Within rev-vdW-DF2, an ordered monolayer of the thiol C11H22S (R-SH → RS* + H*, R = undec-10-enyl, H* on a surface anion) on adsorbate-free rutile-type TiO₂(110) (5.23 molecules per square nanometre, with 2 in the computational cell) (remark: sensitive to the slab's thickness; not every molecule is bonded to the surface; protons moved, so the layer isn't quite the equation's product) is found to have a number of gauche defects in the chains of 0 per cell, an average number of bonds to the surface of 0.5 per molecule and a bond distance between the adsorbate S and the surface Ti of 2.39 Å.
Within rev-vdW-DF2, an ordered monolayer of the thiol C4H10S (R-SH → RS* + ½ H2, R = butyl) on adsorbate-free θ-phase TaN(0001) with Ta as the top layer (3.84 molecules per square nanometre, with 2 in the computational cell) is found to have a number of gauche defects in the chains of 0 per cell, an average number of bonds to the surface of 3 per molecule and a mean d(S_mol–Ta_surf) of 2.55 Å.
An ordered monolayer of the aminosilane C14H16F17NSi (O-H* + R-SiMe2(NMe2) → O-SiMe2R* + HNMe2, R = 1H,1H,2H,2H-perfluorodecyl) on hydroxylated monoclinic ZrO₂(1̄11) with 4.5 bridging OH per nm² (2.25 molecules per square nanometre, with 1 in the computational cell) was studied in rev-vdW-DF2, where its number of gauche defects in the chains equals 0 per cell, its average number of bonds to the surface equals 1 per molecule and its bond distance between the adsorbate Si and the surface O equals 1.65 Å.
Within rev-vdW-DF2, an ordered monolayer of the carboxylic acid C13H23F3O2 (R-COOH → RCOO* + ½ H2, R = 12,12,12-trifluorododecyl) on bare Cu(100) surface (3.16 molecules per square nanometre, with 1 in the computational cell) is found to have a number of gauche defects in the chains of 0 per cell, an average number of bonds to the surface of 3 per molecule and a mean d(O_mol–Cu_surf) of 2.09 Å.
An ordered monolayer of the sulfonic acid C18H38O3S (R-SO3H → RSO3* + H*, R = octadecyl, H* on a surface anion) on adsorbate-free rutile-type GeO₂(110) (3.74 molecules per square nanometre, with 2 in the computational cell) was studied in rev-vdW-DF2 (remark: sensitive to the slab's thickness), where its number of gauche defects in the chains equals 0 per cell, its average number of bonds to the surface equals 1.5 per molecule and its mean d(O_mol–Ge_surf) equals 2.00 Å.
An ordered monolayer of the thiol C18H38S (R-SH → RS* + ½ H2, R = octadecyl) on bare Ni(111) (5.5 molecules per nm², 2 per cell) was studied in rev-vdW-DF2, where its number of gauche defects in the chains equals 0 per cell, its average number of bonds to the surface equals 3 per molecule and its mean d(S_mol–Ni_surf) equals 2.29 Å.
An ordered monolayer of the amine C18H39N (R-NH2 → RNH2*, R = octadecyl) on bare Au(111) surface (3.92 molecules per square nanometre, with 2 in the computational cell) was studied in rev-vdW-DF2 (remark: without the herringbone reconstruction; not every molecule is bonded to the surface), where its number of gauche defects in the chains equals 0 per cell, its average number of bonds to the surface equals 0.5 per molecule and its bond distance between the adsorbate N and the surface Au equals 2.30 Å.
Within rev-vdW-DF2, an ordered monolayer of the aminosilane C16H37NSi (O-H* + R-SiMe2(NMe2) → O-SiMe2R* + HNMe2, R = dodecyl) on α-quartz SiO2(10-10) with 7.6 vicinal silanols per nm² (2.55 molecules per square nanometre, with 2 in the computational cell) is found to have a number of gauche defects in the chains of 1 per cell, an average number of bonds to the surface of 1 per molecule and a mean d(Si_mol–O_surf) of 1.71 Å.